Calculated properties

Task: estimate the r²SCAN+D4 result for the bismuth aluminum telluride BiAl₂Te₂ [P3̄m1].
Answer: mean atomic volume 33.4 Å³/atom

Q: What does r²SCAN, from the optical spectrum give for the Mg-Au-In compound MgAuIn [F4̄3m]?
A: The intraband plasma energy ħω_p is 7.62 eV.

Q: What does hybrid DFT (HSE06) give for the actinium oxide Ac₂O₃ [P3̄m1]?
A: The computed E_gap is 4.95 eV.

Q: What does r²SCAN, from the optical spectrum give for Cu2SeS [P-6m2]?
A: The intraband plasma energy ħω_p is 3.27 eV.

Q: What does hybrid DFT (HSE06) give for Ac₃O₄Br [Cm]?
A: The computed E_gap is 4.25 eV.

Q: What does DFT (r2SCAN) give for the praseodymium gallium oxide Pr₃Ga₅O₁₂ [Pmc2₁]?
A: The mean atomic volume is 11.3 Å³/atom.

Q: What does DFT (r2SCAN) give for marcasite-type OsAs₂?
A: The ε_elec from r2SCAN is 17.89.

Task: estimate the RPBE against the same structure result for alpha-LaB₃O₆ (compare: structure).
Answer: RPBE energy relative to the lower-energy structure reported for its trial -43 meV per atom

Task: estimate the hybrid DFT (HSE06) result for CsAgF6 [R-3].
Answer: computed lowest direct bandgap 3.75 eV

Q: What does DFT (PBEsol) give for Li2Y2S3 [R-3m]?
A: The magnetic moment is 0.00 μB per atom.

Q: What does a learned potential, quasi-harmonic to first order, on a structure that the potential relaxed and DFT didn't give for the scandium tin boride Sc₃SnB [Pm3̄m]?
A: The thermal expansion coefficient along the c axis at room temperature from a machine-learned potential is 9.3 ppm/°C.

Task: estimate the Boltzmann equation in PET-MAD (on a structure that the potential relaxed and DFT didn't) result for SrSiS₂ [P2₁/m] (temperature: 300).
Answer: average κ_L at room temperature (MLIP, BTE) 5.60 W/mK, lattice thermal conductivity along the most conductive direction at room temperature from the Boltzmann transport equation with a machine-learned potential 8.30 W/mK, lowest principal lattice thermal conductivity (LTC) at room temperature from a phonon BTE calculation with a machine learning potential (MLP) 2.40 W/mK, MLIP-based Boltzmann-transport lattice thermal conductivity anisotropy (highest/lowest direction) at room temperature 3.51, Tr(κ_L)/3 of the isotope-pure crystal at room temperature from the phonon Boltzmann equation with an ML interatomic potential 5.60 W/mK and mean relative phonon linewidth at room temperature (BTE, machine-learning potential) 1.3 %